DFT results

With r²SCAN+rVV10, we obtain for single-layer PtTe2/Y(0001) (remark: the sheet didn't stay whole) a unrelaxed work of separation of 1.92 J/m², a spacing of 2.51 Å, a work function of the contact of 3.37 eV and a change of vacuum level on adding the sheet of 1.24 eV.

Calculations on single-layer PtSe2/Al(110) with r²SCAN+rVV10 yield a unrelaxed work of separation of 0.871 J/m², a spacing of 2.37 Å, a work function of the contact of 4.10 eV and a change of vacuum level on adding the sheet of 0.726 eV.

Calculations on single-layer PtSe2/WSi2(110) with r²SCAN+rVV10 yield a unrelaxed work of separation of 1.21 J/m², a spacing of 2.58 Å, a work function of the contact of 4.27 eV and a change of vacuum level on adding the sheet of 0.624 eV.

With r²SCAN+rVV10, we obtain for monolayer BiOBr on TiS2 a unrelaxed work of separation of 0.220 J/m², a spacing of 3.32 Å, a work function of the contact of 5.97 eV and a change of vacuum level on adding the sheet of -0.116 eV.

With r²SCAN+rVV10, we obtain for single-layer phosphorene/Cr(110) (remark: the sheet didn't stay whole) a unrelaxed work of separation of 5.94 J/m², a spacing of 1.70 Å, a work function of the contact of 5.00 eV and a change of vacuum level on adding the sheet of -0.717 eV.

With r²SCAN+rVV10, we obtain for single-layer ZrSe2/RuAl(110) a unrelaxed work of separation of 1.39 J/m², a spacing of 2.32 Å, a work function of the contact of 4.85 eV and a change of vacuum level on adding the sheet of 0.207 eV.

With r²SCAN+rVV10, we obtain for monolayer MoS2 on Y(0001) a unrelaxed work of separation of 1.95 J/m², a spacing of 2.30 Å, a work function of the contact of 3.35 eV and a change of vacuum level on adding the sheet of 1.38 eV.

Calculations on single-layer InSe/NbSe2 with r²SCAN+rVV10 yield a unrelaxed work of separation of 0.249 J/m², a spacing of 3.38 Å, a work function of the contact of 5.80 eV and a change of vacuum level on adding the sheet of -0.207 eV.

Calculations on single-layer MoS2/Pb(111) with r²SCAN+rVV10 yield a unrelaxed work of separation of 0.448 J/m², a spacing of 3.23 Å, a work function of the contact of 3.85 eV and a change of vacuum level on adding the sheet of 0.690 eV.

Calculations on single-layer Sb2Te3/Cu(100) with r²SCAN+rVV10 yield a unrelaxed work of separation of 1.24 J/m², a spacing of 2.29 Å, a work function of the contact of 4.66 eV and a change of vacuum level on adding the sheet of -0.351 eV.

Calculations on single-layer PtSe2/graphite with r²SCAN+rVV10 yield a unrelaxed work of separation of 0.303 J/m², a spacing of 3.45 Å, a work function of the contact of 4.32 eV and a change of vacuum level on adding the sheet of 0.325 eV.

Calculations on monolayer PtSe2 on Au(100) with r²SCAN+rVV10 yield a unrelaxed work of separation of 0.884 J/m², a spacing of 2.54 Å, a work function of the contact of 5.19 eV and a change of vacuum level on adding the sheet of -0.252 eV.